CuAu-I ordered As$_2$GaIn, (V$_{\mathrm{As}}$–Te$_{\mathrm{As}}$) defect complex, In and Ga in alternate (001) planes (the real alloy is mostly random), charge 0, atom: Te with 2 Ga at 2.70 Å and 2 In at 2.81 to 3.43 Å, part of the defect
functional: PBEsol ΔSCF on r²SCAN geometries
remark: such values missed their lab check, which had only other elements; one k-point can split like atoms by about 0.3 eV
Te 3d core-level binding energy shift relative to substitutional Te on the As site in charge state +1: -0.52 eV

CdTe (cadmium telluride), (V$_{\mathrm{Te}}$–V$_{\mathrm{Cd}}$) defect complex, charge +2, atom: Te with 1 Te at 2.81 Å and 2 Cd at 2.86 to 2.91 Å, 2.2 Å from the defect
functional: r²SCAN ΔSCF
remark: such values missed their lab check, which had only other elements; less sure, as charge may have moved towards the hole
ΔE$_B$(Te 3d) relative to the perfect crystal: 0.87 eV
final-state term of the Te 3d CLS (referenced to the defect-free bulk): -0.08 eV